Calculated properties

Compound & Symmetry & System & Functional & Result \\
\hline
ErBiO3 & R3c & temperature: 300 & hybrid DFT (HSE06) & largest eigenvalue of the κl tensor at 300 K (HSE06 + BTE) 4.67 W m-1 K-1; Tr(κL)/3 of the isotope-pure crystal at 300 K from the phonon Boltzmann equation with HSE06 4.58 W m-1 K-1; relative contribution of four-phonon processes to the scattering of heat-carrying modes at 300 K, from the Boltzmann transport equation with HSE06 11.3 %; Λ at κ_cum/κL = 0.5 (HSE06 phonon BTE, 300 K) 59.1 nm; 300 K lattice thermal conductivity (LTC) along a from the Peierls–Boltzmann equation using HSE06 4.67 W m-1 K-1; κph,b (300 K, HSE06 BTE) 4.67 W m-1 K-1 \\
Cu₂CdSiSe₃S & Cm & - & hybrid DFT (HSE06) & largest eigenvalue of the κl tensor at 300 K (HSE06 + BTE) 3.44 W m-1 K-1 \\